DFT results

formula & symmetry & theory & remark & result \\
\hline
YAuIn2 & Cmcm & r²SCAN & - & electrons per atom (filled shells, In 5p) 2.3; band centre from the Fermi level (filled shells, In 5p) -3.36 eV \\
YMg2Au8 & #12 & r²SCAN & - & plasma frequency 5.00 eV; rms Fermi velocity 8.27 ×10⁵ m/s; resistivity times mean free path 17.1 ×10⁻¹⁶ Ω m²; lowest plasma frequency 4.85 eV; highest plasma frequency 5.10 eV; resistivity times mean free path along best axis 16.7 ×10⁻¹⁶ Ω m² \\
C19H18N2 & #2 & HSE06 & - & calculated least direct gap 3.23 eV; calculated band gap with spin-orbit coupling 3.22 eV \\
Y6CuAg5 & #71 & r²SCAN & - & states at the Fermi level 0.56 per eV per atom \\
Cs2LiY(BH4)6 & Fm-3 & GW (G₀W₀@r2SCAN) & - & calculated least direct gap 8.20 eV; quasiparticle weight at valence top 0.81; quasiparticle weight at conduction bottom 0.83; calculated band gap with spin-orbit coupling 8.18 eV; calculated least direct gap with spin-orbit coupling 8.18 eV \\
Y3CAs & Cmcm & r²SCAN & - & plasma frequency 1.72 eV; rms Fermi velocity 2.37 ×10⁵ m/s; resistivity times mean free path 43.9 ×10⁻¹⁶ Ω m²; lowest plasma frequency 0.81 eV; highest plasma frequency 2.50 eV; resistivity times mean free path along best axis 22.0 ×10⁻¹⁶ Ω m² \\
ThIr & #63 & r²SCAN & - & mean interband ε2 from 800 to 2500 nm 19 \\
ZrCo2Ge2 & #139 & r²SCAN & metallic, and in good metals electrons carry most of the heat & bulk over shear modulus 2.05; longitudinal sound speed 5.67 km/s; transverse sound speed 3.08 km/s; mean sound speed 3.44 km/s; Debye temperature 419 K; minimum lattice thermal conductivity 1.1 W/(m K) \\